DFT results

compound  space group  case  functional  surface energy [J/m²]
RbAgHfTe3(010)  P21/m  film 6.3 angstroms in thickness  PBEsol  0.47